the aqueous equilibrium [Pd(H2O)4]²⁺ + C3H4N2 ⇌ [Pd(C3H4N2)(H2O)3]²⁺ + H2O, ligand, in any protonation state: imidazole; ωB97M-V/SMD//B3LYP-D4 with no outer waters (remark: this method missed its lab check; the method's mean absolute error on like measurements is 8.1 log units); log10 of the complex formation constant at 25 °C 12.9; standard reaction free energy ΔG° at 25 °C -73.9 kJ mol⁻¹